First-principles data

We ran optB88-vdW//rev-vdW-DF2 on RuCl2(CO)3 on Ru(0001) with 13.8 preadsorbed Al atoms per nm² (1.02 nm² cell) (remark: the same calculation in rev-vdW-DF2 missed its lab check on clean surfaces; an adsorbed state may be short-lived; it may split as it lands) and found that its adsorption energy (negative values indicate binding) is -3.63 eV and its ΔE_ads relative to the clean surface (positive = weaker adsorption) is 1.12 eV.
We ran r²SCAN+rVV10//rev-vdW-DF2 on Ir(acac)3 adsorbed on Ir(211) precovered with 1.1 acac per nm² (1.82 nm² cell, acac: acetylacetonate) (remark: the same calculation in rev-vdW-DF2 missed its lab check on clean surfaces) and found that its adsorption energy (negative values indicate binding) is -3.40 eV and its ΔE_ads relative to the clean surface (positive = weaker adsorption) is 0.59 eV.
We ran r²SCAN+rVV10//rev-vdW-DF2 on SiH3CH3 adsorbed on the silicon-terminated (112) face of tetragonal WSi2 already covered with 6.4 bromine atoms per square nanometer (1.24 nm² cell) (remark: the same calculation in rev-vdW-DF2 missed its lab check on clean surfaces; the surface itself rearranges; the layer has a lower arrangement that the search missed) and found that its adsorption energy (negative values indicate binding) is -0.27 eV and its ΔE_ads relative to the clean surface (positive = weaker adsorption) is 0.04 eV.
When SiH2(NHtBu)2 adsorbed on bare TiN(111), ending in Ti (coverage 0.68 per nm², intact) is calculated with r²SCAN+rVV10 (remark: this method missed its lab check; the slab's magnetism is unchecked; the slab's magnetism is probably much exaggerated; at best metastable, as a reacted form is lower in r2SCAN+rVV10), the E_ads (negative for stable adsorption) is -3.57 eV.
We ran HSE06-D3//r²SCAN+rVV10 on CHF3/bixbyite-Y2O3(111) (clean surface) (coverage 0.52 per nm², intact) (remark: not checked against measurements) and found that its E_ads (negative for stable adsorption) is -0.67 eV.
We ran RPBE//rev-vdW-DF2 on Ni(CH2CHCH2)2 adsorbed on Al-terminated NiAl(100) (remark: the same calculation in rev-vdW-DF2 missed its lab check) and found that its adsorption energy (negative values indicate binding) is -2.12 eV and its formation energy, ΔE_form, using solid Ni, CH4 gas and H2 gas as references is 5.64 eV.
When MoCl5 adsorbed on the silicon-terminated (112) face of tetragonal MoSi2 already covered with 5.6 iodine atoms per square nanometer (1.24 nm² cell) is calculated with r²SCAN+rVV10//rev-vdW-DF2 (remark: the same calculation in rev-vdW-DF2 missed its lab check on clean surfaces; the surface itself rearranges; the layer rearranges into a higher form than its reference, and a lower one may exist; the search may have missed a lower arrangement of the layer), the adsorption energy (negative values indicate binding) is -1.43 eV.
When SiH3CH3 adsorbed on the CH3-precovered Si-terminated CoSi2(111) surface (5.4 CH3/nm²) (1.12 nm² cell) is calculated with r²SCAN+rVV10//rev-vdW-DF2 (remark: the same calculation in rev-vdW-DF2 missed its lab check on clean surfaces; the surface itself rearranges), the adsorption energy (negative values indicate binding) is -0.30 eV and the ΔE_ads relative to the clean surface (positive = weaker adsorption) is -0.03 eV.
When SiCl4 adsorbed on Si-terminated Mo3Si(110) precovered with 8.9 C per nm² (1.35 nm² cell) is calculated with rev-vdW-DF2 (remark: this method missed its lab check on clean surfaces; the surface itself rearranges; may include a further rebuilding of the surface), the adsorption energy (negative values indicate binding) is -0.44 eV and the ΔE_ads relative to the clean surface (positive = weaker adsorption) is -0.01 eV.
We ran rev-vdW-DF2 on Rh(EtCp)(cod) adsorbed on Rh(211) precovered with 7.9 O per nm² (1.78 nm² cell, cod: 1,5-cyclooctadiene) (remark: this method missed its lab check on clean surfaces) and found that its adsorption energy (negative values indicate binding) is -1.55 eV.
When Al(C2H5)3 on Al-terminated Al3Ti(110) with 17.9 Ti atoms per nm² preadsorbed (1.4 nm² cell) is calculated with optB88-vdW//rev-vdW-DF2 (remark: the same calculation in rev-vdW-DF2 missed its lab check on clean surfaces; the program warned about an electronic state; an adsorbed state may be short-lived; it may split as it lands), the adsorption energy (negative values indicate binding) is -3.57 eV.
We ran rev-vdW-DF2 on TaF4(ads) on TaSi2(10-12) with Si termination and a precoverage of 15.7 Si/nm² (1.53 nm² cell) (remark: this method missed its lab check on clean surfaces; the surface itself rearranges; the layer rearranges into a lower form than its reference; the layer is metastable) and found that its adsorption energy (negative values indicate binding) is -1.87 eV.
When RuCp2 adsorbed on fluorinated α-Al2O3(1-102), with 8.2 terminal F and 8.2 bridging F per nm² (coverage 0.82 per nm², intact) is calculated with rev-vdW-DF2//r²SCAN+rVV10 (remark: not checked against measurements; the clean slab may have lower forms; the surface is metastable, as it has a lower form; a bond of the surface opens), the E_ads (negative for stable adsorption) is -2.21 eV.
We ran r²SCAN+rVV10//rev-vdW-DF2 on atomic chlorine on the cobalt/silicon-terminated CoSi(100) surface precovered with oxygen at 10.2 atoms/nm² (1.17 nm² cell) (remark: the same calculation in rev-vdW-DF2 missed its lab check on clean surfaces; the surface itself rearranges; the energy of spin polarization is rev-vdW-DF2's; the layer rearranges into a lower form than its reference; may include a further rebuilding of the surface; the slab's lower magnetic state isn't used) and found that its adsorption energy (negative values indicate binding) is -3.40 eV.
When ScCp3 adsorbed on Al/Sc-terminated Al3Sc(111) precovered with 6.9 H per nm² (2.03 nm² cell) is calculated with rev-vdW-DF2 (remark: this method missed its lab check on clean surfaces; the surface itself rearranges; the search may have missed a lower arrangement of the layer), the adsorption energy (negative values indicate binding) is -0.98 eV and the ΔE_ads relative to the clean surface (positive = weaker adsorption) is 0.49 eV.
When Mo(CH2CHCH2)Cp(CO)2 adsorbed on Mo(111) is calculated with RPBE//rev-vdW-DF2 (remark: the same calculation in rev-vdW-DF2 missed its lab check; some starts fell apart, so it may be short-lived), the adsorption energy (negative values indicate binding) is -2.05 eV.
When GeH4 adsorbed on bare wurtzite ZnO(10-10) (coverage 0.75 per nm², intact) is calculated with ωB97M-V//r²SCAN+rVV10 (remark: not checked against measurements; at best metastable, as a reacted form is lower in r2SCAN+rVV10), the E_ads (negative for stable adsorption) is -0.47 eV.
We ran RPBE//rev-vdW-DF2 on atomic Cl adsorbed on Si-terminated C54-TiSi2(111) precovered with 5.9 I per nm² (1.36 nm² cell) (remark: the same calculation in rev-vdW-DF2 missed its lab check on clean surfaces; the surface itself rearranges; the layer has a lower arrangement that the search missed) and found that its adsorption energy (negative values indicate binding) is -2.40 eV and its ΔE_ads relative to the clean surface (positive = weaker adsorption) is 0.47 eV.
We ran RPBE-D3//r²SCAN+rVV10 on Zr(NMe2)4 adsorbed on Si(111), with one CH3 on each top Si atom (coverage 0.87 per nm², intact) (remark: not checked against measurements) and found that its E_ads (negative for stable adsorption) is -0.54 eV.
When ZrCp(NMe2)3 adsorbed on bare β-Si3N4(0001) (coverage 0.67 per nm², intact) is calculated with HSE06-D3//r²SCAN+rVV10 (remark: not checked against measurements; partly dissociated, with a bond stretched by over 18%; the surface is metastable, as it has a lower form), the E_ads (negative for stable adsorption) is -8.21 eV.
We ran RPBE//rev-vdW-DF2 on atomic F adsorbed on Al/Rh-terminated RhAl(110) precovered with 9.9 F per nm² (1.01 nm² cell) (remark: the same calculation in rev-vdW-DF2 missed its lab check on clean surfaces; the surface itself rearranges; the layer rearranges into a lower form than its reference; the layer has a lower arrangement that the search missed; the search may have missed a lower arrangement of the layer; may include a further rebuilding of the surface) and found that its adsorption energy (negative values indicate binding) is -4.14 eV and its ΔE_ads relative to the clean surface (positive = weaker adsorption) is 0.16 eV.
When Co(CO)3(NO) on Al/Co-terminated CoAl(110) in the presence of preadsorbed cobalt (17.6 × 10¹⁴ atoms/cm²) (0.91 nm² cell) is calculated with RPBE//rev-vdW-DF2 (remark: the same calculation in rev-vdW-DF2 missed its lab check on clean surfaces; may include the slab's own magnetism; it may split as it lands), the adsorption energy (negative values indicate binding) is -1.31 eV.
When CH3CH(CH3)CH3 adsorbed on the Al/Cu-terminated (101) surface of θ-CuAl2 is calculated with rev-vdW-DF2 (remark: this method missed its lab check), the adsorption energy (negative values indicate binding) is -0.34 eV and the formation energy relative to CH4(g) and H2(g) is 1.55 eV.
When RuO4 adsorbed on bare GaAs(110) (coverage 0.74 per nm², intact) is calculated with HSE06-D3//r²SCAN+rVV10 (remark: the same calculation in r2SCAN+rVV10 missed its lab check; partly dissociated, with a bond stretched by over 18%; a bond of the surface opens), the E_ads (negative for stable adsorption) is -3.06 eV.
We ran HSE06-D3//r²SCAN+rVV10 on Hf(NEtMe)4 adsorbed on Ge(100)-(2×1), with one OH and one H on each dimer, and every OH on the same side of the row (coverage 0.39 per nm², intact) (remark: not checked against measurements; at best metastable, as a reacted form is lower in r2SCAN+rVV10) and found that its E_ads (negative for stable adsorption) is -1.28 eV.
When NH3 adsorbed on Al-terminated D023-ZrAl3(110) is calculated with rev-vdW-DF2 (remark: this method missed its lab check), the adsorption energy (negative values indicate binding) is -0.93 eV.
When SiH3(NMe2) adsorbed on graphite(0001) (coverage 0.77 per nm², intact) is calculated with rev-vdW-DF2//r²SCAN+rVV10 (remark: not checked against measurements), the E_ads (negative for stable adsorption) is -0.48 eV.
We ran RPBE-D3//r²SCAN+rVV10 on iPrOH adsorbed on bare GaN(10-10) (coverage 1.01 per nm², intact) (remark: not checked against measurements; at best metastable, as a reacted form is lower in r2SCAN+rVV10) and found that its E_ads (negative for stable adsorption) is -1.53 eV.
We ran optB88-vdW//rev-vdW-DF2 on Al(N(CH3)2)3 adsorbed on Al-terminated RuAl(100) precovered with 2.5 (Cp) per nm² (1.61 nm² cell) (remark: the same calculation in rev-vdW-DF2 missed its lab check on clean surfaces) and found that its adsorption energy (negative values indicate binding) is -1.14 eV and its ΔE_ads relative to the clean surface (positive = weaker adsorption) is 1.91 eV.
When NH2/F-covered AlN(0001), 3 F per 4 top Al (coverage 1.00 per nm², intact) is calculated with rev-vdW-DF2//r²SCAN+rVV10 (remark: not checked against measurements; the slab has an unscreened polarization field; a bond of the surface opens), the E_ads (negative for stable adsorption) is -2.10 eV.
When TiI4 adsorbed at the bare (-111) face of monoclinic HfO2 (coverage 0.76 per nm², intact) is calculated with rev-vdW-DF2//r²SCAN+rVV10 (remark: not checked against measurements; at best metastable, as a reacted form is lower in r2SCAN+rVV10), the E_ads (negative for stable adsorption) is -2.67 eV.
When a freestanding WSe2 monolayer with adsorbed Si2H6 (coverage 0.66 per nm², intact) is calculated with RPBE-D3//r²SCAN+rVV10 (remark: not checked against measurements), the E_ads (negative for stable adsorption) is -0.38 eV.